Ca2Ag7 in Cmcm, r2SCAN structure, axes b < a < c by r2SCAN meta-GGA → vF (Fermi-surface average) 7.43 ×10⁵ m/s
RbCu4S3 in P4/mmm, r2SCAN structure by LAK → vF (Fermi-surface average) 2.64 ×10⁵ m/s
vulcanite CuTe in Pmmn, r2SCAN structure, axes a < b < c by r2SCAN + SOC (remark: without dispersion, so weakly bound layers or chains may lie too far apart; the lattice has imaginary phonons at 295 K in one or more functionals) → vF (Fermi-surface average) 8.68 ×10⁵ m/s
Pt3Bi2Se2 in I213, r2SCAN structure by r2SCAN meta-GGA → vF (Fermi-surface average) 6.71 ×10⁵ m/s
Ti2InC in P63/mmc, r2SCAN structure by LAK → vF (Fermi-surface average) 5.54 ×10⁵ m/s
Lu2Ni2Al in Immm, r2SCAN structure, axes a < b < c by HSE06 hybrid DFT → vF (Fermi-surface average) 6.63 ×10⁵ m/s
LuNi2Si2 in I4/mmm, r2SCAN structure by r2SCAN + SOC → vF (Fermi-surface average) 5.35 ×10⁵ m/s
YAu3 in Pmmn, r2SCAN structure, axes a < c < b by LAK → vF (Fermi-surface average) 7.55 ×10⁵ m/s
ScCuGe in P-62m, r2SCAN structure by r2SCAN + SOC → vF (Fermi-surface average) 3.84 ×10⁵ m/s
SrAg in Pnma, r2SCAN structure, axes b < c < a by r2SCAN meta-GGA → vF (Fermi-surface average) 5.39 ×10⁵ m/s
B2 ScCd, r2SCAN structure by LAK → vF (Fermi-surface average) 4.90 ×10⁵ m/s
L10 PtZn in P4/mmm, r2SCAN structure by r2SCAN meta-GGA → vF (Fermi-surface average) 12.7 ×10⁵ m/s
D022 Al3Ti, r2SCAN structure by HSE06 hybrid DFT → vF (Fermi-surface average) 6.82 ×10⁵ m/s
tetragonal Al3Zr, r2SCAN structure by DFT (PBEsol) → vF (Fermi-surface average) 7.28 ×10⁵ m/s
Li2LaTa2O7 in I4/mmm, r2SCAN structure by r2SCAN + SOC → vF (Fermi-surface average) 5.32 ×10⁵ m/s
rock-salt LaSe in Fm-3m, r2SCAN structure by r2SCAN meta-GGA (remark: without dispersion, so weakly bound layers or chains may lie too far apart) → vF (Fermi-surface average) 7.47 ×10⁵ m/s